Simulation summary

| Compound | Space group | Case | Theory | Remark | Result |
|---|---|---|---|---|---|
| In2SbSe | P4/mmm | (110) surface, 5.9 Å film | r2SCAN | - | mean distance to the nearest neighbour 2.862 Å; distance between the film's outermost nuclei 3.761 Å; shortest distance between two atoms 2.756 Å |
| Hf2Zr3Se10 | #12 | atomically thin sheet, 2 layers | HSE06+D3 | - | mean distance to the nearest neighbour 2.670 Å; height between the outermost atoms 9.486 Å; mean spacing of the layers 6.334 Å |
| Pb2SnSeTe2(11-20) surface | #156 | 4.4 Å film | HSE06 | - | mean distance to the nearest neighbour 2.893 Å; distance between the film's outermost nuclei 2.211 Å; shortest distance between two atoms 2.744 Å |
| MnRuNiGa | F-43m | (110) surface, 6.2 Å film | r2SCAN | - | mean distance to the nearest neighbour 2.483 Å; distance between the film's outermost nuclei 4.333 Å; shortest distance between two atoms 2.407 Å |
| Ca4Mg(101) surface | #87 | 11.1 Å film | r2SCAN | - | mean distance to the nearest neighbour 3.470 Å; distance between the film's outermost nuclei 10.18 Å; shortest distance between two atoms 3.364 Å |
| CaIr2GaSi | - | (100)-oriented film, about 8 Å thick (on the ordered crystal's own axes), with Eu for the outermost Ca | PBEsol | - | mean distance to the nearest neighbour 2.517 Å; height between the outermost atoms 6.340 Å; distance from a replaced site to the nearest atom of the rest of the film 3.077 Å |
| rutile IrO2(100) surface | - | 4.5 Å film | PBEsol | - | mean distance to the nearest neighbour 1.950 Å; distance between the film's outermost nuclei 4.056 Å; shortest distance between two atoms 1.948 Å |
| Co2Hf3Si4(110) surface | #12 | 3.6 Å film | r2SCAN | - | mean distance to the nearest neighbour 2.335 Å; distance between the film's outermost nuclei 2.352 Å; shortest distance between two atoms 2.255 Å |
| MgGaAs(100) surface | #5 | 11.1 Å film | HSE06 | - | mean distance to the nearest neighbour 2.534 Å; distance between the film's outermost nuclei 10.14 Å; shortest distance between two atoms 2.441 Å |
| Fe4Ni | - | (10-11)-oriented film, about 8 Å thick ({733} on the underlying cubic axes), with Ru for the outermost Fe | PBEsol | - | mean distance to the nearest neighbour 2.366 Å; height between the outermost atoms 8.308 Å; distance from a replaced site to the nearest atom of the rest of the film 2.354 Å |
| Ag2Nb3Se6Te | Amm2 | (010) surface, 15.2 Å film | r2SCAN | - | mean distance to the nearest neighbour 2.600 Å; distance between the film's outermost nuclei 13.88 Å; shortest distance between two atoms 2.447 Å |
| Nb2Co3Zn2 | R-3m | (10-11) surface, 10.7 Å film | r2SCAN | - | mean distance to the nearest neighbour 2.391 Å; distance between the film's outermost nuclei 9.663 Å; shortest distance between two atoms 2.279 Å |
| Ti2PtNi2(100) surface | #127 | 13.4 Å film | r2SCAN | - | mean distance to the nearest neighbour 2.449 Å; distance between the film's outermost nuclei 12.01 Å; shortest distance between two atoms 2.359 Å |
| AlB2 | P6/mmm | (10-11) surface, 6.1 Å film | r2SCAN | - | mean distance to the nearest neighbour 1.884 Å; distance between the film's outermost nuclei 4.457 Å; shortest distance between two atoms 1.701 Å |
| LiYCu2P2(10-10) surface | #164 | 13.6 Å film | r2SCAN | - | mean distance to the nearest neighbour 2.394 Å; distance between the film's outermost nuclei 12.55 Å; shortest distance between two atoms 2.193 Å |
| TlPtAsO6(11-20) surface | #149 | 10.2 Å film | HSE06 | - | mean distance to the nearest neighbour 1.874 Å; distance between the film's outermost nuclei 9.472 Å; shortest distance between two atoms 1.705 Å |
| BaZnAlSi2 | I-4m2 | (100) surface, 8.9 Å film | r2SCAN | - | mean distance to the nearest neighbour 2.680 Å; distance between the film's outermost nuclei 7.114 Å; shortest distance between two atoms 2.449 Å |
| BaGa(11-20) surface | #194 | 14.0 Å film | r2SCAN | - | mean distance to the nearest neighbour 2.995 Å; distance between the film's outermost nuclei 11.47 Å; shortest distance between two atoms 2.559 Å |
| Mg6La2Ge3(10-10) surface | #189 | 7.1 Å film | r2SCAN | - | mean distance to the nearest neighbour 2.785 Å; distance between the film's outermost nuclei 5.350 Å; shortest distance between two atoms 2.604 Å |
| Y2SnN(11-20) surface | #166 | 5.2 Å film | r2SCAN | - | mean distance to the nearest neighbour 2.486 Å; distance between the film's outermost nuclei 3.692 Å; shortest distance between two atoms 2.231 Å |
| Mn3Ir(111) surface | #221 | 4.1 Å film | PBEsol | - | mean distance to the nearest neighbour 2.321 Å; distance between the film's outermost nuclei 1.984 Å; shortest distance between two atoms 2.289 Å |
| Cs2GeBr6(110) surface | #225 | 3.8 Å film | HSE06 | - | mean distance to the nearest neighbour 2.745 Å; distance between the film's outermost nuclei 3.549 Å; shortest distance between two atoms 2.494 Å |
| GaAl2B2As5(11-20) surface | #160 | 5.6 Å film | r2SCAN | - | mean distance to the nearest neighbour 2.194 Å; distance between the film's outermost nuclei 4.636 Å; shortest distance between two atoms 1.690 Å |
| Y3Ag2In(110) surface | #123 | 5.1 Å film | r2SCAN | - | mean distance to the nearest neighbour 2.968 Å; distance between the film's outermost nuclei 3.026 Å; shortest distance between two atoms 2.913 Å |
| MoP | - | (110)-oriented film, about 8 Å thick, with N for the outermost P | PBEsol | - | mean distance to the nearest neighbour 2.158 Å; height between the outermost atoms 6.192 Å; distance from a replaced site to the nearest atom of the rest of the film 1.957 Å |
| tetragonal Sr2FeReO6(100) surface | - | 11.0 Å film | r2SCAN | doubtful | mean distance to the nearest neighbour 1.996 Å; distance between the film's outermost nuclei 11.07 Å; shortest distance between two atoms 1.748 Å |
| CaYPt2(110) surface | #123 | 12.2 Å film | r2SCAN | - | mean distance to the nearest neighbour 2.902 Å; distance between the film's outermost nuclei 9.977 Å; shortest distance between two atoms 2.802 Å |
| PdZn5(010) surface | #65 | 11.5 Å film | r2SCAN | - | mean distance to the nearest neighbour 2.674 Å; distance between the film's outermost nuclei 9.655 Å; shortest distance between two atoms 2.663 Å |
| Sc2BiO2(101) surface | #139 | 7.0 Å film | r2SCAN | - | mean distance to the nearest neighbour 2.231 Å; distance between the film's outermost nuclei 5.613 Å; shortest distance between two atoms 1.956 Å |
| Sn3Sb2As | I4/mmm | (110) surface, 12.0 Å film | r2SCAN | - | mean distance to the nearest neighbour 2.847 Å; distance between the film's outermost nuclei 10.02 Å; shortest distance between two atoms 2.706 Å |
| NbRu3 | - | (0001)-oriented film, about 9 Å thick, with Co for the outermost Ru | PBEsol | - | mean distance to the nearest neighbour 2.521 Å; height between the outermost atoms 6.199 Å; distance from a replaced site to the nearest atom of the rest of the film 2.525 Å |
| Zr2Sn(001) surface | #139 | 14.3 Å film | r2SCAN | - | mean distance to the nearest neighbour 3.021 Å; distance between the film's outermost nuclei 12.59 Å; shortest distance between two atoms 2.988 Å |